Simulation summary

We ran r2SCAN+rVV10 on triclinic C9H10N6O9Zn (P-1) and found that its mean Bader charge on zinc atoms is 1.39 e, its mean Bader charge on carbon atoms is 0.45 e, its mean Bader charge on oxygen atoms is -0.79 e, its mean Bader charge on nitrogen atoms is -0.19 e and its mean Bader charge on hydrogen atoms is 0.29 e.

We ran r2SCAN on hexagonal barium molybdenum selenide (BaMo6Se6) (P-6) and found that its mean Bader charge on barium atoms is 1.46 e, its mean Bader charge on molybdenum atoms is 0.64 e and its mean Bader charge on selenium atoms is -0.89 e.

We ran r2SCAN on monoclinic Sr2V(PO4)3 (C2/c) and found that its mean Bader charge on strontium atoms is 1.72 e, its mean Bader charge on vanadium atoms is 2.44 e, its mean Bader charge on phosphorus atoms is 3.86 e and its mean Bader charge on oxygen atoms is -1.45 e.

We ran r2SCAN+U+rVV10 on monoclinic sodium copper manganese chloride (NaCuMnCl5) (C2/c) and found that its mean Bader charge on sodium atoms is 0.89 e, its mean Bader charge on copper atoms is 0.96 e, its mean Bader charge on manganese atoms is 1.45 e and its mean Bader charge on chlorine atoms is -0.66 e.

When triclinic lithium zinc niobium oxide (Li3ZnNb4O12) (P1) is calculated with r2SCAN, the mean Bader charge on lithium atoms is 0.91 e, the mean Bader charge on zinc atoms is 1.36 e, the mean Bader charge on niobium atoms is 2.80 e and the mean Bader charge on oxygen atoms is -1.28 e.

When orthorhombic C11H21AuCl4N2 (Cmc21) is calculated with r2SCAN+rVV10, the mean Bader charge on nitrogen atoms is -1.31 e, the mean Bader charge on hydrogen atoms is 0.05 e, the mean Bader charge on gold atoms is 0.81 e, the mean Bader charge on carbon atoms is 0.23 e and the mean Bader charge on chlorine atoms is -0.42 e.

We ran r2SCAN on monoclinic Y3Mg7 intermetallic (C2/m) and found that its mean Bader charge on yttrium atoms is 0.94 e and its mean Bader charge on magnesium atoms is -0.40 e.

We ran r2SCAN on VPd2Pt (P21/m) and found that its mean Bader charge on vanadium atoms is 1.36 e, its mean Bader charge on palladium atoms is -0.26 e and its mean Bader charge on platinum atoms is -0.83 e.